Calculated properties

When a (11-20) slab of PbCdSSe in R3m, No. 160 (film thickness 8.1 Å) is calculated with PBEsol, the surface energy per unit area is 0.36 J m⁻².
When a neutral Si-on-Ge antisite (Si_Ge) in Ge3Si3N8 in P-6, No. 174 (28-atom supercell, referenced to the pure elements) is calculated with MACE-MPA-0 (machine-learned potential), the ΔE_f is -2.40 eV.
When Sb substituting for S (next to 4 Zn) in MgZnSSe in P3m1 (1 in 12) is calculated with PBE+D3(BJ) (remark: doubtful: the moment doesn't fit the electron count, so bands are partly filled on this k-mesh), the net μ_spin per cell is 0.777 Bohr magnetons and the largest single-site spin moment (m_max) is 0.381 Bohr magnetons.
We ran SevenNet-0 (machine-learned potential) on AuCuSn2 in P-3m1, No. 164 and found that its shear modulus (VRH average) is 14.56 GPa, its isotropic Young's modulus in the Voigt–Reuss–Hill (VRH) scheme is 41.05 GPa, its C11 is 93.54 GPa, its C12 is 73.80 GPa, its C13 is 60.29 GPa and its C33 is 102.6 GPa.
When the (010) surface of Pt2Mo-type VNi2 in Immm (3.6 Å film) is calculated with r²SCAN, the net magnetization is 0.84 Bohr magnetons per atom.
When Ru2ZnSi in P4/mmm, No. 123 is calculated with PBE, the near-Fermi-level density of states (DOS, window half-width ≈ 0.2 eV) is 0.877 states/eV per atom and the Fermi-surface average of v_F is 3.913 10⁵ m/s.
We ran r²SCAN on a (0 0 1) slab of S-MgCuAl2 (film thickness 14.2 Å) and found that its work function φ is 4.33 eV.
We ran r²SCAN on InN in F-43m, No. 216 and found that its v_L (polycrystal) is 5.570 km/s, its S-wave velocity of the polycrystalline material is 2.824 km/s and its Debye temperature from elastic constants is 376.9 K. In experiments on InN (P63mc), the Debye temperature is 660 K (calorimetric, fit over narrow temperature range, heat capacity Debye fit).
We ran PET-OMAD-S (machine-learned potential) on a (0 0 1) slab of TaNbW2 in C2/c, No. 15 (film thickness 6.9 Å) and found that its surface energy per unit area is 2.94 J m⁻².
When Mg3Zn2CdTe6 in P31m is calculated with PBEsol, the V/N is 31.6 Å³ per atom.
When a neutral native S interstitial (S_i) in Cd4Mg2S5Te in P3m1, No. 156 (48-atom supercell, referenced to the pure elements) is calculated with r²SCAN (remark: doubtful: it includes the strain energy of another functional's geometry), the ΔE_f is 1.30 eV.
When luzonite AlGa3As4 in P-43m, No. 215 is calculated with GFN1-xTB (tight binding), the S-wave velocity of the polycrystalline material is 2.286 km/s and the Debye temperature from elastic constants is 265.2 K.